DFT results

Formula	Symmetry	Case	Theory	Remark	Result
fluorite-type O₂Sn	-	-	DFT-PBE	-	electronic density of states near the Fermi level (within about 0.2 eV) 0.015 states/eV per atom
KGaHg2	F-43m	-	WC	-	electronic density of states near the Fermi level (within about 0.2 eV) 0.428 states/eV per atom; average Fermi velocity 8.697 10⁵ m/s
La₃Zn	Pm3̄m	-	DFT-PBEsol	-	electronic density of states near the Fermi level (within about 0.2 eV) 1.121 states/eV per atom
AlAsGaN	P3m1	-0.8% isotropic strain within the (0001) plane	DFT-PBEsol	-	electronic density of states near the Fermi level (within about 0.2 eV) 0.149 states/eV per atom; strain energy 1.469 meV atom⁻¹; average in-plane stress (tensile positive) -1.547 GPa
ordered Hf₀.₈Ti₀.₂B	Immm	lattice parameters set to Hf₄TiC₅ values	DFT (r2SCAN)	-	electronic density of states near the Fermi level (within about 0.2 eV) 0.470 states/eV per atom
Ga₂GeSe₂Te₂	I4̄m2	-	DFT (LDA)	-	electronic density of states near the Fermi level (within about 0.2 eV) 0.410 states/eV per atom
FeO₆Sr₂V	P4/mmm	lattice parameters set to Ca₂FeVO₆ values	DFT-PBEsol	-	electronic density of states near the Fermi level (within about 0.2 eV) 0.254 states/eV per atom; spin polarization P close to the Fermi level -42.33 %; maximum atom-resolved spin moment 2.217 μB
B₂Ho	P6/mmm	-2% isotropic strain within the (0001) plane	DFT (LDA)	doubtful	electronic density of states near the Fermi level (within about 0.2 eV) 3.508 states/eV per atom; spin polarization P close to the Fermi level -90.96 %
MoNb	Cmmm	-	BLYP	-	electronic density of states near the Fermi level (within about 0.2 eV) 0.670 states/eV per atom; average Fermi velocity 7.333 10⁵ m/s
Be3AlPBi2	P-6m2	at 4 GPa	WC	-	electronic density of states near the Fermi level (within about 0.2 eV) 0.230 states/eV per atom
Fe₄P	P4̄3m	-	DFT-PBE	doubtful	electronic density of states near the Fermi level (within about 0.2 eV) 0.969 states/eV per atom
Co3Sn2	R-3m	+4.5% biaxial strain in the (0001) plane	DFT-PBE	-	electronic density of states near the Fermi level (within about 0.2 eV) 1.309 states/eV per atom; spin polarization P close to the Fermi level -44.99 %; maximum atom-resolved spin moment 0.781 μB
O₅V₂	I4/mmm	-	DFT-PBE	-	electronic density of states near the Fermi level (within about 0.2 eV) 0.305 states/eV per atom
C₃MoSi₂	P3m1	-	DFT-PBE	-	electronic density of states near the Fermi level (within about 0.2 eV) 0.245 states/eV per atom; ħω_p (directional average) 2.441 eV; bare in-plane plasma frequency ω_p,ab 2.853 eV; Drude plasma frequency for light polarized along c 1.265 eV; directionally averaged resistivity–mean free path product 29.24 10⁻¹⁶ Ω m²; ab-plane ρ × λ 21.31 10⁻¹⁶ Ω m²
CoCu₂Ga	Fm3̄m	-	DFT-PBE	-	electronic density of states near the Fermi level (within about 0.2 eV) 0.750 states/eV per atom; average Fermi velocity 3.827 10⁵ m/s; spin polarization P close to the Fermi level -36.31 %; maximum atom-resolved spin moment 0.658 μB
layered perovskite MoO₄Sr₂	I4/mmm	+1.5% isotropic strain within the (001) plane	DFT-PBEsol	-	electronic density of states near the Fermi level (within about 0.2 eV) 0.440 states/eV per atom; strain energy 5.979 meV atom⁻¹; average in-plane stress (tensile positive) 4.310 GPa